Simulation summary

Calculations on LaPdP (P-6m2) with r²SCAN yield a total magnetic moment per atom of 0.00 μB/atom.
With r²SCAN, we obtain for PbCrO4 (P21/c) a total magnetic moment per atom of 0.00 μB/atom.
Calculations on P4S14 (P-1) with r2SCAN+D4 yield a total magnetic moment per atom of 0.00 μB/atom.
With r²SCAN, we obtain for La2NpO6 (C2/m) (remark: the magnetic order is undecided) a total magnetic moment per atom of 0.11 μB/atom.